Calculated properties

Task: estimate the r²SCAN result for Ir2Al2Ge (space group P-3m1).
Answer: E$_{f}$ -0.6 eV atom⁻¹